Calculated properties

Crystal  Space group  Case  Method  Remark  Result
Sb3Te2  R-3m  I substituting for Te, 1 in 26  GGA-PBEsol  -  DOS within ~0.4 eV of E_F 0.486 states/eV per atom
tetragonal TaNbW6  P4/mmm  neutral Nb vacancy (VNb), cell size N_atoms = 32  GGA-PBEsol  -  DOS within ~0.4 eV of E_F 0.549 states/eV per atom
tetragonal BaAgO2  P4/mmm  neutral Ag vacancy (VAg), cell size N_atoms = 32  mBEEF  -  DOS within ~0.4 eV of E_F 0.316 states/eV per atom
orthorhombic La3Ir  Pnma  -  mBEEF  -  DOS within ~0.4 eV of E_F 1.133 states/eV per atom
tetragonal Mg14InSn  P4/mmm  -  HSE  -  DOS within ~0.4 eV of E_F 0.352 states/eV per atom
hexagonal Mg3PtGa3Ge2  P-62m  Ge-site As (AsGe), dopant: As, 8.33%  GAM  doubtful  DOS within ~0.4 eV of E_F 0.313 states/eV per atom
tetragonal MgSc2Sn  P4/mmm  -  r2SCAN+D3(BJ)  -  DOS within ~0.4 eV of E_F 0.892 states/eV per atom
tetragonal Pt9InSn2  P4/mmm  Pt-site Al (AlPt) (site 3 of 4), site fraction 1/36  HSE  -  DOS within ~0.4 eV of E_F 0.260 states/eV per atom
WGe2  I4/mmm  -  OFR2  -  DOS within ~0.4 eV of E_F 0.257 states/eV per atom
HfZr4Ti2N7  R3m  C substituting for N (site 2 of 7), 14.3% C  GGA-PBEsol  -  DOS within ~0.4 eV of E_F 0.337 states/eV per atom
RuRh4Pt7  P-3m1  Pd substituting for Rh (site 1 of 2), 6.25% Pd  r²SCAN  -  DOS within ~0.4 eV of E_F 1.473 states/eV per atom
cubic NbCo4Ni  F-43m  Nb-site W (WNb), site fraction 1/4  GGA-PBEsol  -  DOS within ~0.4 eV of E_F 1.476 states/eV per atom; spin polarisation in the vicinity of the Fermi level -51.57 %; total magnetic moment per cell 14.09 μB; maximum spin magnetic moment on a single atom 0.961 μB
tetragonal dizirconium silicide (Zr2Si)  I4/mcm  Zr-site Al (AlZr), site fraction 1/16  r2SCAN+SOC  -  DOS within ~0.4 eV of E_F 0.565 states/eV per atom
orthorhombic Pt2CuAl  Pmmm  neutral Al vacancy (VAl), cell size N_atoms = 32  r2SCAN+SOC  -  DOS within ~0.4 eV of E_F 0.311 states/eV per atom
Mg3Ag4Al  I4/mmm  Au substituting for Mg (14-fold site), 16.7% Au  rev-vdW-DF2  -  DOS within ~0.4 eV of E_F 0.271 states/eV per atom
A15 Mo3Ir  -  Ir-site Rh (RhIr), site fraction 1/8  SCAN+rVV10  -  DOS within ~0.4 eV of E_F 1.013 states/eV per atom
trigonal PdNi5  P-3m1  -  HSE  -  DOS within ~0.4 eV of E_F 0.341 states/eV per atom; spin polarisation in the vicinity of the Fermi level -30.01 %; maximum spin magnetic moment on a single atom 1.111 μB
monoclinic Ru2GaB  C2/c  Ru-site Pt (PtRu), site fraction 1/12  GGA-PBEsol  -  DOS within ~0.4 eV of E_F 0.466 states/eV per atom
tetragonal Au6Ag  P4/mmm  -  GGA-PBEsol  -  DOS within ~0.4 eV of E_F 0.252 states/eV per atom
tetragonal Y3NbRu4  P4/mmm  neutral Ru-on-Nb antisite (RuNb), cell size N_atoms = 32  GGA-PBEsol  -  DOS within ~0.4 eV of E_F 0.716 states/eV per atom
monoclinic TiNbSi4  C2/m  neutral Si vacancy (VSi) (next to 1 Nb, 4 Si and 3 Ti), cell size N_atoms = 36  HSE  -  DOS within ~0.4 eV of E_F 0.258 states/eV per atom
orthorhombic IrCo6Pt  Pmmm  -  r²SCAN  -  DOS within ~0.4 eV of E_F 0.930 states/eV per atom; spin polarisation in the vicinity of the Fermi level -58.85 %; maximum spin magnetic moment on a single atom 1.994 μB
tetragonal Mg6VFeO8  P4/mmm  neutral O vacancy (Vac_O) (next to 1 Fe, 4 Mg and 1 V), cell size N_atoms = 32  r²SCAN  doubtful: the run may have ended in a false, metastable or unconverged electronic or spin state  DOS within ~0.4 eV of E_F 0.233 states/eV per atom; spin polarisation in the vicinity of the Fermi level -11.02 %; total magnetic moment per cell 13.37 μB; maximum spin magnetic moment on a single atom 3.520 μB
hexagonal tungsten monocarbide  -  W-site Zr (ZrW), site fraction 1/18  optB88-vdW  -  DOS within ~0.4 eV of E_F 0.264 states/eV per atom